DFT results

PBE run on Cr3Si-type Ti3Pt, +3% [111] uniaxial strain, lateral dimensions fixed finished: average nearest-neighbor distance = 2.613 Å, minimum distance from Ti to its nearest neighbors = 2.545 Å, longest center-to-vertex distance in the Ti coordination polyhedron = 3.161 Å
r2SCAN run on C, sheet, +1.6% biaxial strain in its plane finished: average nearest-neighbor distance = 1.442 Å, separation of the outermost nuclei along the surface normal = 0.000 Å, minimum distance from C to its nearest neighbors = 1.442 Å, longest center-to-vertex distance in the C coordination polyhedron = 1.442 Å
PBEsol run on WReO6, sheet (remark: doubtful) finished: average nearest-neighbor distance = 1.810 Å, mean first-shell distance at the Re site = 1.699 Å
PBEsol run on HfZrTiSe6, sheet, biaxial in-plane strain ε = -0.75% finished: average nearest-neighbor distance = 2.585 Å, separation of the outermost nuclei along the surface normal = 3.160 Å, minimum distance from Se to its nearest neighbors = 2.566 Å, longest center-to-vertex distance in the Se coordination polyhedron = 2.658 Å
PBE run on orthorhombic TiNbGe2 (Pmm2), in the unit cell of TiVGe2 finished: average nearest-neighbor distance = 2.663 Å, average Nb-site bond length (12 nearest neighbors) = 2.811 Å
PBE run on monoclinic MgBeSe4 (P21/c), in the unit cell of MgBeTe4 finished: average nearest-neighbor distance = 2.586 Å, average Se-site bond length (4 nearest neighbors) = 2.780 Å
r2SCAN run on Sb2Se2Te, sheet, uniaxial strain of +0.75% in the sheet plane, transverse to the shortest primitive vector finished: average nearest-neighbor distance = 2.878 Å, separation of the outermost nuclei along the surface normal = 7.115 Å, minimum distance from Sb to its nearest neighbors = 2.809 Å, longest center-to-vertex distance in the Sb coordination polyhedron = 3.160 Å, transverse in-plane strain ε_trans = -0.236 %
PBE+D3(BJ) run on tetragonal CuZnCl4 (P-4m2), -2.25% equibiaxial strain in (001), other strain components zero finished: average nearest-neighbor distance = 2.254 Å, minimum distance from Cu to its nearest neighbors = 2.236 Å, longest center-to-vertex distance in the Cu coordination polyhedron = 2.236 Å
PBE run on BSb, sheet finished: average nearest-neighbor distance = 2.149 Å, separation of the outermost nuclei along the surface normal = 0.000 Å, a = 3.722 Å, average Sb-site bond length (3 nearest neighbors) = 2.149 Å
r2SCAN run on tetragonal Zn4SnSiO8 (I-4), in the unit cell of Zn4GeSiO8 finished: average nearest-neighbor distance = 1.822 Å, average Sn-site bond length (4 nearest neighbors) = 1.929 Å
PBEsol run on monoclinic ordered CdS0.5Se0.5 (Pm), -1.5% [100] uniaxial strain, lateral dimensions fixed finished: average nearest-neighbor distance = 2.541 Å, minimum distance from Cd to its nearest neighbors = 2.509 Å, longest center-to-vertex distance in the Cd coordination polyhedron = 2.628 Å
r2SCAN run on tetragonal TaRu2Al (P4/mmm), [100]–[001] shear strain: +0.75% finished: average nearest-neighbor distance = 2.652 Å, minimum distance from Ta to its nearest neighbors = 2.675 Å, longest center-to-vertex distance in the Ta coordination polyhedron = 2.687 Å
PBEsol run on rhombohedral Li2BiNbS6 (R-3), in the unit cell of Li2TaNbS6 finished: average nearest-neighbor distance = 2.377 Å, average Bi-site bond length (6 nearest neighbors) = 2.651 Å
PBE run on WMo2Re2S10, sheet, biaxial in-plane strain ε = +2.4% finished: average nearest-neighbor distance = 2.406 Å, separation of the outermost nuclei along the surface normal = 3.143 Å, minimum distance from Re to its nearest neighbors = 2.370 Å, longest center-to-vertex distance in the Re coordination polyhedron = 2.502 Å
PBEsol run on PdAuBi8 (C222), on the lattice of PdAuSn8 finished: average nearest-neighbor distance = 2.810 Å, average Bi-site bond length (4 nearest neighbors) = 2.928 Å
PBEsol run on VTe2, sheet finished: average nearest-neighbor distance = 2.680 Å, separation of the outermost nuclei along the surface normal = 3.498 Å, a = 3.516 Å, average V-site bond length (6 nearest neighbors) = 2.680 Å
PBE run on TaWTe4, sheet finished: average nearest-neighbor distance = 2.759 Å, separation of the outermost nuclei along the surface normal = 3.812 Å, a = 3.614 Å, lattice parameter b = 6.263 Å, average Te-site bond length (3 nearest neighbors) = 2.782 Å
r2SCAN run on orthorhombic Ag6GaSb (Pmm2), -2.25% [100] uniaxial strain, lateral dimensions fixed finished: average nearest-neighbor distance = 2.860 Å, minimum distance from Ag to its nearest neighbors = 2.829 Å, longest center-to-vertex distance in the Ag coordination polyhedron = 3.200 Å
PBE run on monoclinic BaBiO3 (C2/m), +3% equibiaxial strain in (100), other strain components zero finished: average nearest-neighbor distance = 2.327 Å, minimum distance from O to its nearest neighbors = 2.171 Å, longest center-to-vertex distance in the O coordination polyhedron = 2.391 Å
r2SCAN run on orthorhombic Pb3Si5 (Pmm2), +1% [100] uniaxial strain, lateral dimensions fixed finished: average nearest-neighbor distance = 2.513 Å, minimum distance from Si to its nearest neighbors = 2.412 Å, longest center-to-vertex distance in the Si coordination polyhedron = 2.671 Å
PBEsol run on rhombohedral ordered Si0.5Ge2.5N4 (R-3m), [11-20]–[1-100] shear strain: +2.25% finished: average nearest-neighbor distance = 1.913 Å, minimum distance from Si to its nearest neighbors = 1.915 Å, longest center-to-vertex distance in the Si coordination polyhedron = 1.929 Å
PBE+D3(BJ) run on monoclinic As2S3 (C2/m), in the unit cell of As2Se3 finished: average nearest-neighbor distance = 2.395 Å, mean first-shell distance at the S site = 2.622 Å
PBE run on ZrS2, sheet, -0.75% uniaxial strain along the shortest lattice vector finished: average nearest-neighbor distance = 2.569 Å, separation of the outermost nuclei along the surface normal = 2.910 Å, minimum distance from Zr to its nearest neighbors = 2.569 Å, longest center-to-vertex distance in the Zr coordination polyhedron = 2.576 Å, transverse in-plane strain ε_trans = 0.145 %
PBE run on O3-LiNiO2, +1.5% equibiaxial strain in (0001), other strain components zero finished: average nearest-neighbor distance = 2.030 Å, minimum distance from O to its nearest neighbors = 1.987 Å, longest center-to-vertex distance in the O coordination polyhedron = 2.159 Å
PBEsol run on monoclinic Hf2ZrTiO8 (Pm), +1.6% [010] uniaxial strain, lateral dimensions fixed finished: average nearest-neighbor distance = 2.021 Å, minimum distance from Ti to its nearest neighbors = 1.936 Å, longest center-to-vertex distance in the Ti coordination polyhedron = 2.325 Å
PBE+D3(BJ) run on monoclinic InBNBi (Cm), in the unit cell of InBNSb finished: average nearest-neighbor distance = 1.803 Å, average Bi-site bond length (2 nearest neighbors) = 2.402 Å
r2SCAN run on Sc2TaNbO8 (P2), -2.25% uniaxial strain along [001], other dimensions held finished: average nearest-neighbor distance = 1.939 Å, minimum distance from O to its nearest neighbors = 1.871 Å, longest center-to-vertex distance in the O coordination polyhedron = 2.196 Å
PBE run on cubic HfC (Fm-3m), in the unit cell of TiC finished: average nearest-neighbor distance = 2.167 Å, average Hf-site bond length (6 nearest neighbors) = 2.167 Å
LDA run on Mg2PtO4 (Imma), -2.25% uniaxial strain along [001], other dimensions held finished: average nearest-neighbor distance = 1.967 Å, minimum distance from O to its nearest neighbors = 1.917 Å, longest center-to-vertex distance in the O coordination polyhedron = 2.067 Å
r2SCAN run on monoclinic ordered Si2.5Ge0.5N4 (Cc), -2.4% [100] uniaxial strain, lateral dimensions fixed finished: average nearest-neighbor distance = 1.723 Å, minimum distance from N to its nearest neighbors = 1.708 Å, longest center-to-vertex distance in the N coordination polyhedron = 1.832 Å
r2SCAN run on CsSnBr2I (Pm), on the lattice of CsGeBr2I finished: average nearest-neighbor distance = 3.120 Å, average Sn-site bond length (2 nearest neighbors) = 2.874 Å
PBEsol run on tetragonal Ti2Ru4RhAl3 (P4mm), -2.25% equibiaxial strain in (110), other strain components zero finished: average nearest-neighbor distance = 2.528 Å, minimum distance from Rh to its nearest neighbors = 2.565 Å, longest center-to-vertex distance in the Rh coordination polyhedron = 2.983 Å